Simulation summary

When an atomically thin sheet of AlNbAs2Br2 (+1.6% biaxial strain in its plane) is calculated with LDA (remark: doubtful), the VBM depth below vacuum is 5.78 eV.

We ran r2SCAN on an atomically thin sheet of YCl3 and found that its VBM depth below vacuum is 8.76 eV.

When a sheet of GaTe is calculated with LDA, the VBM depth below vacuum is 5.46 eV.

We ran HSE06 on an atomically thin sheet of WTeSe (on the lattice of WTeS) and found that its VBM depth below vacuum is 5.06 eV.

When an atomically thin sheet of ordered WSe1.5Te0.5 (+3.2% biaxial strain in its plane) is calculated with PBE (remark: doubtful), the VBM depth below vacuum is 4.90 eV.

We ran HSE06@PBE on an atomically thin sheet of Sn2BiPCl2 (remark: doubtful) and found that its VBM depth below vacuum is 4.86 eV.

When an atomically thin sheet of CrBr3 is calculated with PBE, the VBM depth below vacuum is 6.30 eV.

When an atomically thin sheet of SnSe2 is calculated with PBEsol, the VBM depth below vacuum is 5.98 eV.